{"compound": "4H-SiC", "system": "F–Be complex (Fᵢ–Be(Si)), 4H polytype, charge 0, spin 1/2, on the hexagonal site of Si, about Cs symmetry, nucleus: Si with 4 C at 1.84 to 1.89 Å, 1.84 Å from the atom with the most spin", "method": "PBEsol on HSE06 geometries", "remark": "the isotropic part lacks core polarization", "A_iso(²⁹Si) [MHz]": 18.9, "²⁹Si anisotropic hyperfine parameter b (with A∥ = a + 2b) [MHz]": 0.42}